First-principles data

Crystal	Symmetry	Case	Method	Remark	O 1s XPS chemical shift vs. the equivalent site in the defect-free crystal [eV]	O 1s core-level shift with respect to the site-averaged pristine bulk value [eV]
InGaZnO4	P2/m	vacancy of O next to interstitial H, Ga and Zn ordered in rows, charge +1, on the O site with 2 Ga at 1.88 to 2.15 Å and 2 Zn at 1.97 Å, atom: O with 2 Ga at 1.87 to 1.96 Å and 2 Zn at 2.05 to 2.20 Å, 2.6 Å from the defect	HSE06 ΔSCF on r2SCAN geometries	such values missed their lab check	0.77	1.04